First-principles data

gaseous SnH2(NH2)2, name: diamidodihydridotin by B2GP-PLYP-D3(BJ)//ωB97X-D3(BJ) (remark: not checked against measurements; the ion is at best metastable) → adiabatic electron affinity E_ea -0.28 eV, first VDE of the corresponding monoanion 1.04 eV
gaseous TiBr2, name: titanium dibromide by CCSD(T)//ωB97X-D3(BJ) (remark: not checked against measurements; a ground state's spin is unsure) → adiabatic electron affinity E_ea 1.31 eV, first VDE of the corresponding monoanion 1.53 eV
gaseous H2O2, name: hydrogen peroxide by r²SCAN-D4//ωB97X-D3(BJ) (remark: not checked against measurements) → AEA with rearrangement upon electron attachment 1.24 eV, VDE of the rearranged anion 2.92 eV
gaseous CF3CH2OCF2CHF2, name: 1,1,2,2-tetrafluoroethyl 2,2,2-trifluoroethyl ether by ωB97M-V//ωB97X-D3(BJ) (remark: not checked against measurements) → adiabatic electron affinity (optimised anion fragmented but still loosely held together) 0.81 eV, anion vertical detachment energy (anion consists of loosely bound fragments) 5.38 eV
gaseous ZnH(vinyl), name: hydrido(vinyl)zinc by B2GP-PLYP-D3(BJ)//ωB97X-D3(BJ) (remark: not checked against measurements; more diffuse functions might bind the anion more; the ion is at best metastable) → adiabatic electron affinity E_ea -0.41 eV, first VDE of the corresponding monoanion 0.16 eV
gaseous SiCl(NH2)3, name: triaminochlorosilane by r²SCAN-D4//ωB97X-D3(BJ) (remark: not checked against measurements; the ion is at best metastable) → adiabatic electron affinity (optimised anion fragmented but still loosely held together) -0.68 eV, anion vertical detachment energy (anion consists of loosely bound fragments) 2.99 eV
gaseous BCl3(NMe3), name: trichloro(trimethylamine)boron by PBE0-D3(BJ)//ωB97X-D3(BJ) (remark: not checked against measurements; the ion is at best metastable; a dipole-bound anion wouldn't show in this basis) → adiabatic electron affinity (optimised anion fragmented but still loosely held together) -0.49 eV
gaseous MoCl2(NEtMe), name: dichloro(ethylmethylamido)molybdenum by ωB97M-V//ωB97X-D3(BJ) (remark: not checked against measurements) → adiabatic electron affinity E_ea 1.35 eV
gaseous CoCl(py), name: chloro(pyridine)cobalt by ωB97M-V//ωB97X-D3(BJ) (remark: not checked against measurements; a ground state's spin is unsure; spin-contaminated) → adiabatic electron affinity E_ea 0.97 eV
gaseous NMe2, name: dimethylaminyl radical by r²SCAN-D4//ωB97X-D3(BJ) (remark: this method's mean absolute error is over its lab check's limit) → adiabatic electron affinity E_ea 0.40 eV
gaseous GaH2(NH2), name: amidodihydridogallium by CCSD(T)//ωB97X-D3(BJ) (remark: not checked against measurements; the ion is at best metastable) → adiabatic electron affinity E_ea -0.16 eV, first VDE of the corresponding monoanion 0.57 eV
gaseous SiF4, name: silicon tetrafluoride by PBE0-D3(BJ)//ωB97X-D3(BJ) (remark: this method's mean absolute error is over its lab check's limit; the ion is at best metastable) → adiabatic electron affinity E_ea -0.23 eV
gaseous Si2H5(NiPr2), name: (diisopropylamino)disilane by B2GP-PLYP-D3(BJ)//ωB97X-D3(BJ) (remark: the ion is at best metastable) → adiabatic electron affinity E_ea -0.74 eV
gaseous GaCl2(NHtBu), name: (tert-butylamido)dichlorogallium by r²SCAN-D4//ωB97X-D3(BJ) (remark: not checked against measurements) → adiabatic electron affinity E_ea 1.28 eV, first VDE of the corresponding monoanion 2.69 eV
gaseous GaMe3(AsH3), name: (arsine)trimethylgallium by CCSD(T)//ωB97X-D3(BJ) (remark: not checked against measurements; the ion is at best metastable; a dipole-bound anion wouldn't show in this basis) → adiabatic electron affinity E_ea -0.03 eV
gaseous NEt2, name: diethylaminyl radical by ωB97M-V//ωB97X-D3(BJ) → adiabatic electron affinity E_ea 0.66 eV